MgTaNi₂ (Fm-3m, #225) by r2SCAN meta-GGA -> ΔHf -0.1 eV atom⁻¹
Zn₂SiO₄ (I-42m, #121) by DFT (PBEsol) (remark: without LO-TO splitting) -> highest optical phonon frequency at Γ 887 cm^-1
Ra2LaAsO6 (Fm-3m) by r2SCAN meta-GGA -> ΔHf -2.7 eV atom⁻¹
VNbWC₃ (I4mm, #107), +1.5% uniaxial deformation along [100] by PET-MAD-S 1.6 (machine-learned potential) -> ΔE vs. the undeformed cell 2.161 meV atom⁻¹, uniaxial normal stress (compression negative) 4.507 GPa